{"formula": "ordered Lu2Zr0.5Ti1.5O7", "sg": "#166", "xc": "MACE-MPA-0 (machine-learned potential)", "bulk modulus [GPa]": 187}
{"formula": "Al6Cu3Ni", "sg": "#156", "xc": "PBEsol", "bulk modulus [GPa]": 122}
{"formula": "Co3Ru7", "sg": "#187", "xc": "MACE-MPA-0 (machine-learned potential)", "bulk modulus [GPa]": 280}
{"formula": "IrO6Ru2", "sg": "#164", "xc": "SevenNet-l3i5 (machine-learned potential)", "bulk modulus [GPa]": 273}
{"formula": "CuLaSTe", "sg": "#14", "xc": "r2SCAN", "bulk modulus [GPa]": 65}
{"formula": "IrPdTa10", "sg": "#2", "xc": "HSE06", "bulk modulus [GPa]": 227}
{"formula": "AgSSb", "sg": "#62", "xc": "PET-MAD-S 1.6 (machine-learned potential)", "bulk modulus [GPa]": 43}
{"formula": "F3In2", "sg": "#12", "xc": "PET-MAD-S 1.6 (machine-learned potential)", "bulk modulus [GPa]": 36}
{"formula": "CaOCl", "sg": "C2/m", "xc": "MACE-MPA-0+D3(BJ) (machine-learned potential)", "bulk modulus [GPa]": 38}
{"formula": "ordered MgAg2Sn0.5Ge0.5Se4", "sg": "#5", "xc": "PET-MAD-S 1.6 (machine-learned potential)", "bulk modulus [GPa]": 46}
{"formula": "TaNb2MoW2", "sg": "C2/m", "xc": "PET-MAD-S 1.6 (machine-learned potential)", "bulk modulus [GPa]": 172}
{"formula": "AgCo3Cu2", "sg": "#6", "xc": "MACE-MPA-0 (machine-learned potential)", "bulk modulus [GPa]": 131}
{"formula": "Al2CoRh", "sg": "#225", "xc": "PBEsol", "bulk modulus [GPa]": 201}
{"formula": "Ag6Au3Ni2Rh", "sg": "#65", "xc": "PBEsol", "bulk modulus [GPa]": 154}
{"formula": "BaCa2OSb2Sr", "sg": "#107", "xc": "MACE-MPA-0 (machine-learned potential)", "bulk modulus [GPa]": 43}
{"formula": "PdSeY2", "sg": "#166", "xc": "SevenNet-l3i5 (machine-learned potential)", "bulk modulus [GPa]": 57}
{"formula": "CoGe2Mo2Ni", "sg": "#26", "xc": "PET-OMat-S (machine-learned potential)", "bulk modulus [GPa]": 208}
{"formula": "ScSe3Zr", "sg": "#188", "xc": "PBEsol", "bulk modulus [GPa]": 47}
{"formula": "Ni3Se4Te2", "sg": "#12", "xc": "SevenNet-l3i5 (machine-learned potential)", "bulk modulus [GPa]": 88}
{"formula": "Ge2Nb5Ti", "sg": "#38", "xc": "PET-MAD-S 1.6 (machine-learned potential)", "bulk modulus [GPa]": 154}
{"formula": "Ag2W5", "sg": "#12", "xc": "EAM (force field)", "bulk modulus [GPa]": 220}
{"formula": "Ag2InSSe2", "sg": "#9", "xc": "PBEsol", "bulk modulus [GPa]": 59}
{"formula": "CaAu2Al", "sg": "P63/mmc", "xc": "PBEsol", "bulk modulus [GPa]": 69}
{"formula": "TiVC", "sg": "R3m", "xc": "PET-OMAD-S (machine-learned potential)", "bulk modulus [GPa]": 175}